a free-standing (101) film of 12 cation layers cut from polar orthorhombic (Pca21) ZrO2, polar axis c, 1×2 cell, with 1 × (O²⁻ added on the positive face and O²⁻ taken off on the negative face) per 74 Å² cell; r2SCAN+rVV10 (remark: not checked against measurements); effective CN in cation plane 1, counted from the surface toward which the polarization points 4.8; effective CN in cation plane 2, counted from the surface toward which the polarization points 6.3; effective CN in cation plane 3, counted from the surface toward which the polarization points 6.7; effective CN in cation plane 4, counted from the surface toward which the polarization points 6.8; effective CN in cation plane 5, counted from the surface toward which the polarization points 6.8; effective CN in cation plane 6, counted from the surface toward which the polarization points 6.8
dissociation of gaseous OAc into CO2 and CH3, parent molecule: the neutral radical of the acetato ligand; r2SCAN-D4//ωB97X-D3(BJ) (remark: not checked against measurements); ΔE_diss(0 K) -0.47 eV
N2O on the clean rutile SnO2(110) surface, not dissociated, surface concentration 0.78E14 cm-2; RPBE-D3//r2SCAN+rVV10 (remark: depends on the slab's thickness); ΔE_ads (negative means binding) -0.37 eV
Ru (0001), bare, reaction CH3S* → CH3* + S* at a full inhibitor layer of methanethiol (bound by MeSH → CH3S* + ½ H2; 6.3 per nm²), A = 1.57 nm² per cell; rev-vdW-DF2//r2SCAN+rVV10 (remark: r2SCAN+rVV10 missed its lab check on layers' densities and losses; the products may lie far above their lowest places); energy of reaction to the adsorbed products -0.02 eV
reaction Al(CH3)2Cl* → Al(CH3)Cl* + CH3* on Al-terminated θ-CuAl2(001) precovered with 15.7 Al per nm², in-plane cell area 1.46 nm²; RPBE//rev-vdW-DF2; E_a from the adsorbed reactant 0.03 eV; transition-state energy referenced to the vapour-phase reactant -0.28 eV; ΔE_TS relative to the clean surface (gas-phase reference for both) -0.15 eV
(0001) surface of wurtzite CoO bearing 5.7 bridging OH groups per square nanometre, representing cobalt native oxide, reaction Ru(EtCp)2 → C14H17Ru* + H* (by C-H scission, and then H2O leaves to the gas, taking the surface's OH with it; Ru(EtCp)2 = bis(ethylcyclopentadienyl)ruthenium), A = 1.40 nm² per cell; rev-vdW-DF2//r2SCAN+rVV10 (remark: not checked against measurements; other bonds change too; this method nearly closes the oxide's gap); E(adsorbed products) − E(separated reactants) -0.70 eV; reaction energy between isolated reactants and isolated products 0.42 eV; by-product desorption energy 1.13 eV
vacancy-compensated Ga-doped Pca2₁ Hf0.5Zr0.5O2, Ga on 6.25% of cation sites and vacancies on 1.56% of O sites, σ = 0, Hf15Zr15Ga2O63 SQS (one configuration), homogeneous P reversal through P4_2/nmc; HSE06 on r2SCAN+rVV10 geometries (remark: the tetragonal structure is distorted); calculated band gap E_g (at the transition state) 5.19 eV
a-InGaZnO (In:Ga:Zn = 3:1:2), Ga atom (neighbours O at 1.82, 1.82, 1.85 and 1.88 Å; nearest metal In at 2.81 Å), undefected host, quenched structure no. 2; HSE06 ΔSCF on r2SCAN geometries (remark: not checked against measurements; a learned potential made the glass); E_B(Ga 2p) − ⟨E_B(Ga 2p, defect-free film)⟩ 0.13 eV
H interstitial in amorphous In-Zn-O (In:Zn = 2:1), number of atoms: 168, sample index: 3; r2SCAN + transition-state theory (remark: a learned potential made the glass; the activation energy is too high, to judge by measurements); activation energy for defect diffusion (charge +1, 100–400 °C) 1.54 eV; log10 of the diffusion pre-exponential factor D_0 in cm²/s, charge state +1, 100 to 400 °C -2.0
Al2O3, recoiling Al atom, corundum structure, bonded to 6 O, 190-atom cell at 0 K, kicked along [1 -0.1 -0.9 0.02], 42° from pointing at a bonded neighbour, on a line that passes 0.5 Å from the Al atom 2.8 Å ahead, one trajectory after a recoil of 88.7 eV; r2SCAN molecular dynamics; PKA displacement at t = 3.13 fs 0.78 Å; PKA displacement at t = 4.98 fs 1.20 Å; PKA displacement at t = 7.49 fs 1.71 Å; PKA displacement at t = 11.15 fs 2.23 Å; PKA displacement at t = 16.17 fs 2.57 Å; PKA displacement at t = 24.49 fs 2.70 Å
amorphous HfO2 with 6.7 OH per nm², reaction O-H* + Hf(MeCp)2Me(OMe) → O-Hf(MeCp)2(OMe)* + CH4 (Hf(MeCp)2Me(OMe) = methoxo(methyl)bis(methylcyclopentadienyl)hafnium) at a full inhibitor layer of acetylacetone (enol) (bound by Hacac + OH* → C5H7O2* + H2O; 3.3 per nm²), less one molecule per cell,, 1.19 nm² cell; ωB97M-V//r2SCAN+rVV10 (remark: not checked against measurements; one patch of a glass that a learned potential made; the separated products may be too high); reaction energy between isolated reactants and isolated products -0.98 eV
Hf0.5Zr0.5O2:Y,Ge (P21/c monoclinic), Y on 6.25% and Ge on 3.12% of cation sites, compensating vacancies on 1.56% of O sites, stress-free, Zr15Hf14Y2GeO63 SQS supercell, one configuration; DFT-PBEsol (remark: not checked against measurements); one third of the trace of the optical dielectric tensor 5.02
oxygen interstitial (O_i) in a-InGaZnO4 quenched at a rate of 3 K/ps, at a site where it rests at charge 0 as a peroxide ion, with O bonded to Ga at 1.89 Å, Zn at 2.01 Å, Ga at 2.27 Å, and O bonded to Ga at 1.96 Å, Zn at 2.26 Å, Fermi level at the conduction band minimum, against ½O2; DD-PBE0 (remark: a learned potential made the glass; not checked against measurements, and a related check on crystals missed; one site in one model); energy of formation for charge state 0 1.22 eV; energy of formation for charge state -2 -1.58 eV
one additional C atom incorporated in an amorphous W2N matrix, in one cell, at the most stable site, with nearby atoms W 2.12, W 2.14, W 2.16, W 2.17, W 2.18, W 2.19 Å away; DFT-r2SCAN (remark: a learned potential made the glass); Bader charge on C -1.68 e; rough estimate of the partial volume of carbon 4.0 Å³; largest displacement of any host atom (here W) 0.14 Å
a-InGaZnO (In:Ga:Zn = 2:1:1), O atom (bonded to 4 In; 3.68 Å from the defect) at an O vacancy (charge 0; the missing O was bonded to 3 In and 1 Ga; nearest metals In at 1.8 Å, Ga at 1.9 Å, In at 2.6 Å, In at 3.4 Å and In at 3.6 Å); HSE06 on r2SCAN geometries (remark: such values missed their lab check; a learned potential made the glass); C_Q (e²qQ/h) of ¹⁷O -1.70 MHz
Sr3Hf2O7 member of the Ruddlesden-Popper homologous series, (001) film at 0% biaxial strain, space group Cmc21, the ideal Ruddlesden-Popper cell's axes a ≤ b; PBEsol on r2SCAN+rVV10 geometries (remark: not checked against measurements); mean Born dynamical charge of oxygen in the a direction -2.65 e; average Born dynamical charge of O along b -2.65 e; mean O Born charge Z* parallel to the c axis -2.61 e
bare Cu(111) versus amorphous SiO2 with 4.1 OH per nm², initial uptake of tetrakis(dimethylamido)zirconium after the inhibitor acetic acid (100 Pa; a full layer wherever it stays), precursor at 10 Pa; transition-state theory on optB88-vdW//r2SCAN+rVV10 (no better than guessing on published processes) (remark: r2SCAN+rVV10 missed its lab check on sticking probabilities; first steps on ideal surfaces, not a film's selectivity; one patch of a glass that a learned potential made; the limits are for a further step that takes 1 s or no time; the slab has a lower form; this approach missed its lab check on selectivity; uptake on Cu(111) is rough; uptake on SiO2 is rough); lower bound on the base-10 logarithm of the uptake rate on Cu(111) relative to SiO2 at 150 °C -13.3; upper limit of log10 of the uptake rate on Cu(111) over that on SiO2 at 150 °C -5.4
amorphous SiO2 surface carrying 4.1 × 10¹⁴ OH/cm², band of the rock of CH3 bonded to Si (the highest in wavenumber of 3 such; 2 modes per cell) at the reacting site after the step O-H* + SiMe3Cl → O-SiMe2Cl* + CH4, in-plane cell area of 1.5 nm²; DFT-PBEsol (remark: such values missed their lab check in r2SCAN+rVV10; one small patch, and a learned potential made the glass; the product may have lower forms); intensity-weighted mean harmonic frequency 808 cm^-1
thermally activated (plasma-free) ALD of NiSi on NiSi(111) exposing both Ni and Si, half-cycles in the order Ni(CO)4, Si3H8, doses: 10 Pa for 2 s then 100 Pa for 10 s, with 5 s purges; a mean-field microkinetic model on rev-vdW-DF2 (worse than guessing on published processes) (remark: this model missed its lab check; growth from the precursor alone may be false; the model has no sink for the precursor's carbon, so any that stays limits growth; no growth of NiSi, with solid C favoured; that may be false, as this functional puts deposition too far uphill); net Ni gain per ALD cycle at a substrate temperature of 100 °C 0.00 atoms/nm²; net Si gain per ALD cycle at a substrate temperature of 100 °C 0.00 atoms/nm²
LiRhGa2 [Fm-3m], r2SCAN structure; DFT-r2SCAN; G/A (ballistic) across (001) 0.932 ×10¹⁵ S/m²; G/A (ballistic) across (110) 0.891 ×10¹⁵ S/m²; G/A (ballistic) across (111) 0.925 ×10¹⁵ S/m²
HCHO adsorbed on the MeCp-precovered Ir(111) surface (1.9 MeCp/nm²), in-plane cell area 1.61 nm²; rev-vdW-DF2; Bader charge on the adsorbate (net) -0.55 e; ΔΦ (after minus before adsorption) 0.03 eV; highest harmonic vibrational frequency of the adsorbate 2883 cm^-1
a-InGaZnO (In:Ga:Zn = 10:1:1), In atom (bonded to 5 O at 2.06 to 2.24 Å), undefected host, quenched structure no. 3; LAK on r2SCAN geometries (remark: such values missed their lab check, which had only other elements; a learned potential made the glass); ¹¹⁵In quadrupolar coupling constant C_Q -253 MHz
gaseous Ru(CO)3(PH3), name: tricarbonyl(phosphine)ruthenium; ωB97M-V without VV10//ωB97X-D3(BJ); total dipole moment 3.86 D
p(2×2)-reconstructed clean Si(100) with buckled dimers, one impact of a neutral 12 eV H atom, incident along the normal, aimed at a point 0.1 Å from the middle of the widest gap between the top atoms, on a line that passes 2.00 Å from Si 1.4 Å below the top and 0.10 Å from Si 2.7 Å below the top, slab at 0 K, at the moment of the greatest force on the projectile; r2SCAN molecular dynamics (remark: one trajectory, not a mean); force on the incident particle 56.5 eV/Å; distance r from the incident particle to the nearest Si atom 0.83 Å; projectile depth d below the host's uppermost atom (d < 0 above it) 1.86 Å; kinetic energy of the projectile 0.28 eV